Computed values

Calculations on Mg substitution for Ti at the (113) TB of C54 TiSi₂ (A = 0.72 nm² per solute, unit cell set with c > b > a) with DFT (r2SCAN) (remark: not checked against measurements) yield a minimum segregation energy over all sites, relative to a substitutional site in bulk TiSi₂ (negative if bound) of -1.37 eV.